{"formula": "TiRuO4", "sg": "Cmmm", "case": "(010) surface, ending in O over TiRuO2", "xc": "r2SCAN", "work function [eV]": 5.73}
{"formula": "HfO2", "sg": "Pca21, no. 29", "case": "V_O, site 4a at 0.13 0.43 0.36, in the growth that favours it most", "xc": "r2SCAN with HSE06 band edges", "remark": "further charges may be stable", "formation energy ΔE_f with the Fermi level at the center of the bandgap [eV]": -0.38}
{"formula": "Li2Pt(IO3)6", "sg": "P3, no. 143", "case": "H_i, in equilibrium with the phases into which the crystal would decompose", "xc": "r2SCAN with HSE06 band edges", "remark": "further charges may be stable", "defect formation energy at the valence band maximum (q = +1) [eV]": -1.00, "defect formation energy at the valence band maximum (q = 0) [eV]": 1.31, "defect formation energy at the valence band maximum (q = -1) [eV]": 4.00}
{"formula": "Ag3NbS4", "sg": "P-43m", "case": "interstitial H", "xc": "DD-RSH-CAM", "ε(0/+1) − E_v [eV]": 1.57, "E_c − ε(0/+1) [eV]": 1.83, "ε(-1/0) − E_v [eV]": 2.65, "E_c − ε(-1/0) [eV]": 0.74}
{"formula": "Fe3AlSi2", "sg": "P4/mmm", "case": "(100) surface, ending in half a plane of Fe over AlSi2", "xc": "r2SCAN", "work function [eV]": 4.02}
{"formula": "Mn4GaGeC2", "sg": "P-6m2, no. 187", "case": "Ga/Ge site exchange, charge: 0", "xc": "r2SCAN", "defect formation energy E_form of a closely spaced antisite pair [eV]": -0.09}
{"formula": "orthorhombic Bi2Se3", "sg": "Pnma", "case": "V on Bi's site, site 4c at 0.34 0.25 0.96", "xc": "r2SCAN+rVV10 with HSE06 band edges", "unpaired electron count at charge +2": 0.00, "unpaired electron count at charge +1": 1, "unpaired electron count at charge 0": 2, "unpaired electron count at charge -1": 3}
{"formula": "Ba2Ag2NiO2Se2", "sg": "I4/mmm, no. 139", "case": "(103) surface, half a plane of OSe2 termination above BaAg, from the bulk band edges", "xc": "HSE06", "EA [eV]": 3.52}
{"formula": "hexagonal InGaO3", "case": "(10-10) surface, GaO2 termination above In2O2", "xc": "r2SCAN", "occupied surface-state level above the bulk VBM [eV]": 0.57, "depth of empty surface states below the conduction band minimum [eV]": 0.16, "mean in-plane tensile surface stress [N/m]": 1.5}
{"formula": "V3Cr3Ga2", "sg": "R32, no. 155", "case": "(11-20) surface, 2 V termination above 2 Ga", "xc": "r2SCAN", "work function [eV]": 3.78}
{"formula": "ordered Cd0.2Zn0.8Te0.8Se0.2", "sg": "Imm2, no. 44", "case": "N_Te, site 4d at 0 0.3 0.28", "xc": "r2SCAN+rVV10 with HSE06 band edges", "ε(-1/0) − E_v [eV]": 0.04, "E_c − ε(-1/0) [eV]": 1.98}
{"formula": "Dy2AuAl6Si4", "sg": "R-3m, no. 166", "case": "(10-11) surface, Dy termination above Al", "xc": "r2SCAN", "surface energy γ [J/m2]": 1.24}